- hexagonal carborundum (SiC) (P63mc, #186), 6H phase, stretched in the [10-10] direction, transverse and shear stresses relaxed: r2SCAN meta-GGA energy relative to the unstrained structure at 15% tensile strain 288.9 meV per atom, energy relative to the unstrained structure at 17.5% tensile strain 371.2 meV per atom, energy relative to the unstrained structure at 18.8% tensile strain 412.2 meV per atom, energy relative to the unstrained structure at 20% tensile strain 451.9 meV per atom
- gaseous Mo(HCOO)CpCl2: ωB97X-D3(BJ) electric dipole moment 6.21 D
- H3PO4 + Ti(OH)(OSiH3)3 = Ti(OH)(OSiH3)2(OP(O)(OH)2) + SiH3(OH) (aqueous, forward reaction), non-ionized species at 1 mol·L⁻¹ in pure water, solvent not modeled explicitly: LC-ωPBE-D3(BJ)/SMD//B3LYP-D4 (remark: checked against only a few measurements) ΔG_rxn at 25 °C 4.1 kJ/mol
- a layer of atomic O on the Co/Si-terminated CoSi2(110) surface, 9.9 O atoms/nm²: rev-vdW-DF2 (remark: this method missed its lab check on pure metals) E_ads per O atom vs. gas-phase H2O − H2, negative when exothermic -1.25 eV
- 2H-phase MoSe2 (P63/mmc) with 1% P-for-Se substitution (dopant concentration 3.2×10²⁰ cm⁻³), layered bulk, neutral dopants in a periodic supercell, undoped r2SCAN+rVV10 lattice parameters, without SOC: TASK on r²SCAN+rVV10 geometries (remark: not checked against measurements) energy of the lowest VBM-derived level in the doped crystal relative to the undoped VBM -0.390 eV, SW of the lowest VBM sublevel 9 %, doping-induced shift of the second-lowest sublevel of the split valence band edge 0.072 eV, second-lowest-sublevel spectral weight of the split valence band edge Ev 90 %
- amorphous indium gallium zinc oxide with an atomic ratio of In:Ga:Zn = 1:4:1, Ga atom (bonded to 4 O; 3.80 Å from the defect) at an O vacancy holding one H (charge +1; as H on metal; the missing O was bonded to 2 Ga and 1 Zn; nearest metals Zn at 1.6 Å, Ga at 1.7 Å, Ga at 3.1 Å, Ga at 3.1 Å and Ga at 3.3 Å): LAK on r²SCAN geometries (remark: such values missed their lab check; a learned potential made the glass) ⁷¹Ga QCC (C_Q) 23.6 MHz
- amorphous SiO2 with 4.1 OH per nm², band of the bend of OH bonded to Si (the higher in wavenumber of 2 such; one mode per cell) at the reacting site before the step O-H* + HfCl4 → O-HfCl3* + HCl, 1.5 nm² cell: r²SCAN+rVV10 (remark: such values missed their lab check in r2SCAN+rVV10; one small patch, and a learned potential made the glass) wave number (harmonic) 1078 cm^-1
- protonolysis reaction TiHF3(g) + H2(g) → TiH2F2(g) + HF(g): ωB97X-D3(BJ) length of the newly formed Ti–H bond in the first product 1.68 Å, Ti-H Mayer BO (bond formed, product 1) 0.97, Hirshfeld stockholder charge on the first product's titanium atom 0.68 e, H-F bond length in the second product (bond formed by the reaction) 0.93 Å, second-product Mayer bond order for the newly created H–F bond 0.97